Simulation summary

Na₄RuIrO₆ (space group No. 5) by MS2 (remark: doubtful: it includes the strain energy of another functional's geometry) -> ΔH_mix relative to Na₂IrO₃ (C2/m) and Na₂RuO₃ (C2/m) -5.571 meV/atom